* Cs2TeO3 in P321: r2SCAN energy of formation -1.61 eV/atom
* WSe3Br6 in P-3: HSE06 calculated least direct gap 0.66 eV
* BaPr2NiO5 in Immm: a test of r2SCAN+U's magnetic order (no splitting calculated) mean altermagnetic splitting in HSE06 0.000 eV
* Ce3In in Pm-3m: PBE density 7.84 g/cm³, energy above competing phases -31 meV/atom, cohesive energy 4.06 eV/atom, states at Fermi level 2.93 per eV per atom